rev-vdW-DF2 gives an ordered monolayer of the sulfonic acid C18H38O3S (R-SO3H → RSO3* + H*, R = octadecyl, H* on a surface anion) on clean (111) facet of Cu2O (3.23 molecules per nm², 1 per cell) (remark: this kind of calculation missed its lab check; such changes were mostly too negative; a non-stoichiometric surface may be more stable; includes a rearrangement of the surface) a coating-induced work function change Δφ from the vacuum level shift under flat-band conditions of -0.88 eV.
rev-vdW-DF2 predicts that subsurface interstitial C under the Si-terminated IrSi(011) surface (axes b < a < c, 1.3 C atoms/nm², most stable site 2.15 to 4.3 Å deep) (remark: this method missed its lab check on pure metals; a whole plane shifted sideways, so it may depend on the slab's size) has an absorption energy (C referenced to gas-phase CH4 − 2 H2, negative = exothermic) of 3.33 eV and an energy referenced to carbon adsorbed on the surface of 0.56 eV.